First-principles data

ScGaO3 [R32] by SevenNet-l3i5 (machine-learned potential) -> bulk modulus 181 GPa
BaSrZr2O6 [Amm2] by MACE-MPA-0 (machine-learned potential) -> bulk modulus 136 GPa
Na5FBr4 [I4/mmm] by SevenNet-0 (machine-learned potential) -> bulk modulus 23 GPa
CdBe3S3Se [P3m1] by GGA-PBEsol -> bulk modulus 78 GPa